LAK on r2SCAN geometries gives an O atom (bonded to 1 In, 1 Ga and 1 Zn; 3.65 Å from the defect) at an O vacancy holding one H (charge +1; as H on metal; the missing O was bonded to 2 Ga and 2 Zn; nearest metals Zn at 1.7 Å, Ga at 1.7 Å, Ga at 2.3 Å, Zn at 2.6 Å and Zn at 3.6 Å) in InGaZnO₄ with an amorphous structure (remark: such values missed their lab check; a learned potential made the glass) a C_Q(¹⁷O) of 4.50 MHz.